compound & space group & case & functional & result \\
\hline
BaMnO2Br & Cmcm & calculated at 300 K & r2SCAN+U & median group speed of heat-carrying modes in the direction of best heat conduction 2.9 km/s; median lifetime of phonons carrying heat along the best-conducting direction 2.1 ps \\
Ba2NiZrS5 & Cmc21 & calculated at 300 K & r2SCAN+rVV10 & median group speed of heat-carrying modes in the direction of best heat conduction 1.7 km/s; median lifetime of phonons carrying heat along the best-conducting direction 7.3 ps \\
CsDyMo2O8 & P2/c & calculated at 600 K & DFT (r2SCAN) & median group speed of heat-carrying modes in the direction of best heat conduction 1.4 km/s; median lifetime of phonons carrying heat along the best-conducting direction 0.45 ps \\
Rb2PtTe2 & Immm & at 300 K & r2SCAN+rVV10 & median group speed of heat-carrying modes in the direction of best heat conduction 2.0 km/s; median lifetime of phonons carrying heat along the best-conducting direction 10 ps \\
Ca3Cu2Zn2As4 & P-3m1 & calculated at 300 K & DFT (r2SCAN) & median group speed of heat-carrying modes in the direction of poorest heat conduction 2.1 km/s; median lifetime of heat-carrying phonons along the direction of lowest thermal conductivity 18 ps \\
CaNb2O6 & C2/m & at 300 K & DFT (r2SCAN) & median group speed of heat-carrying modes in the direction of best heat conduction 2.7 km/s; median lifetime of phonons carrying heat along the best-conducting direction 5.2 ps \\
YbBi2O4Cl & P4/mmm & calculated at 600 K & DFT (r2SCAN) & median group speed of heat-carrying modes in the direction of poorest heat conduction 1.4 km/s; median lifetime of heat-carrying phonons along the direction of lowest thermal conductivity 15 ps \\
Sn2Se3 & Cc & at 300 K & r2SCAN+rVV10 & median group speed of heat-carrying modes in the direction of best heat conduction 0.98 km/s; median lifetime of phonons carrying heat along the best-conducting direction 4.1 ps \\